non-crystalline SiO2 carrying 4.1 fluorine atoms per nm² of surface, N atom (bonded to 2 C and Hf, and to Si of the surface) of intact adsorbed Hf(NEt2)4, surface coverage 0.69 nm⁻² by PBEsol ΔSCF on r2SCAN+rVV10 geometries (remark: not checked against measurements; one small patch, and a learned potential made the glass; the surface is metastable, as it has a lower form) -> core-level N 1s binding-energy shift relative to N bonded to 2 C and Hf in gaseous Hf(NEt2)4 2.11 eV
molybdenum disilicide (MoSi2) in No. 139, vanadium atom occupying a Si lattice site by DFT (r2SCAN) -> q_Bader(V) 0.94 e, local magnetic moment on V 0 μB, Ω_rel 3.0 Å3, minimum V-Si distance 2.58 Å, minimum V-Mo distance 2.60 Å
amorphous oxide of In and Zn in the atomic ratio 2:1, O atom (bonded to 3 In and 1 Zn; 2.97 Å from the defect) at interstitial H (charge -1; as a hydroxyl; nearest metals In at 2.4 Å, In at 2.7 Å, In at 2.7 Å, In at 2.8 Å and Zn at 2.8 Å) by DFT (r2SCAN) (remark: not checked against measurements; a learned potential made the glass; the structure isn't a minimum in HSE06; it may ionize in a larger cell; metals trap two of the electrons, and in HSE06 such forms are almost never as stable as charge +1; without the cell's charged background, about 0.2 eV higher per unit of positive charge; with the core hole its sign may differ) -> initial-state ΔBE(O 1s) vs. the O mean in the defect-free film 0.29 eV, change in the atom's initial-state O 1s binding energy on introducing the defect -0.08 eV
zirconium (Zr) in No. 194, point defect In_Zr by optB86b-vdW on r2SCAN geometries (remark: not checked against measurements) -> E_sol(In) vs. bulk In -0.72 eV